Calculations on the (001) surface of B20 PtAl (P213) (12.2 Å film) with WC yield a near-Fermi-level density of states (DOS, window half-width ≈ 0.2 eV) of 0.241 states/eV per atom.

With PET-OMat-S (machine-learned potential), we obtain for a neutral vacant titanium site in HfTi2N3 (P-3m1, trigonal) (24-atom supercell, elemental reference states) a defect formation enthalpy ΔHf of 3.03 eV.

Calculations on a neutral vacant hydrogen site (2-fold site) in MgH2 (Imma, orthorhombic) (72-atom supercell) with PBE yield a total magnetic moment per cell of 1.001 μ_B and a largest atomic spin magnetic moment of 0.053 μ_B.

Calculations on MoCrAl (110) (I4mm, tetragonal) (film thickness 10.8 Å) with PBE (remark: doubtful) yield a calculated VBM–CBM gap of 0.00 eV.

With PBE, we obtain for the (10-10) surface of wurtzite GaAs (P63mc) (17.5 Å film) an electron affinity χ of 4.25 eV. Experiment gives GaAs (cubic, F-43m) an electron affinity of 4.07 eV.

Calculations on In2Ga2AlP5 (Cm, monoclinic) with PBEsol+D3(BJ) yield a directionally averaged hole effective mass (harmonic mean) of 0.219 m_0.

Calculations on a two-dimensional (2D) nanosheet of HfSeTe with PBEsol yield an a of 3.798 angstrom and an out-of-plane distance between the outermost atoms of 3.340 angstrom.

Calculations on LiCuCl2 (P3m1) with PBE+D3 (remark: doubtful) yield a directionally averaged hole effective mass (harmonic mean) of 1.614 m_0.

Calculations on the (11-20) surface of Ti2NO (R-3m) (6.0 Å film) with PBE (remark: doubtful: it includes the strain energy of another functional's geometry) yield a surface energy of 2.36 J/m2.

Calculations on a (001) film of RuPt4 (about 14 Å thick ({110} on the underlying cubic axes), with Pd for the outermost Pt) with revPBE yield a near-Fermi-level density of states (DOS, window half-width ≈ 0.2 eV) of 1.132 states/eV per atom.

With optB86b-vdW, we obtain for Si4C3Ge (Amm2, orthorhombic) a near-Fermi-level density of states (DOS, window half-width ≈ 0.4 eV) of 0.107 states/eV per atom.

Calculations on the (010) surface of MnFe3 (Cmmm) (7.9 Å film) with PBEsol (remark: doubtful) yield a surface energy of 2.80 J/m2.